Simulation summary

CaSn2O3 in Pcca by r²SCAN+rVV10 → net magnetic moment μ 0.00 μB/atom
YRhGe2 in Immm by DFT (r2SCAN) → minimum anti-site pair energy 1.76 eV
Mo3Al2Si4 in C2 by DFT (PBEsol) → formation energy from the elements -0.51 eV per atom
Zr4Cu2O in Fd-3m by DFT (r2SCAN) → net magnetic moment μ 0.18 μB/atom
CuBe2GaTe4 in I-4 by hybrid DFT (HSE06) → calculated smallest direct gap 1.86 eV, calculated SOC-corrected band gap 1.34 eV
NbTeSe (001) surface in P21/m by r²SCAN+D4 → γ_surf 0.15 J/m2
In4Sb3P in Pmm2 by HSE06+D3 → formation energy from the elements -0.14 eV per atom
Ca3Mg2Cu2P4 in P-3m1 by DFT (r2SCAN) → mass density 3.22 g/cc, formation energy with respect to competing phases 16 meV/atom, E_coh 3.87 eV per atom
Ta8Rh (01-12) surface in R-3 by DFT (r2SCAN) → γ_surf 2.88 J/m2
SrCaSi in Pnma, (102) surface by DFT (r2SCAN) → γ_surf 0.79 J/m2
BaPd2In5 in Immm by DFT (r2SCAN) → mass density 7.83 g/cc, formation energy with respect to competing phases -3 meV/atom, E_coh 3.37 eV per atom, electronic DOS g(E_F) 0.29 per eV per atom
Zn5Al2S8 in C2 by derived from HSE06, and from the study of self-trapping (r²SCAN, with the carrier's self-interaction removed), with any spin-orbit correction → calculated bandgap with any SOC correction, minus the depth of the hole polaron level 2.56 eV